DFT results

With r²SCANh, we obtain for Li5NCl2 (R-3m, #166) a formation energy per atom of -1.28 eV per atom.
Calculations on Cs2PdC2 (P-3m1) with r²SCAN+rVV10 yield a formation energy per atom of -0.05 eV per atom.
Calculations on Lu5Se4 (R-3m, #166) with r2SCAN yield a formation energy per atom of -1.55 eV per atom.
In experiments on FeO(OH) (goethite, Pnma), the formation enthalpy is -561.66 kJ/mol (298.15 K). Calculations on FeO(OH) (Pm, #6) with r²SCAN+rVV10 yield a formation energy per atom of -1.36 eV per atom.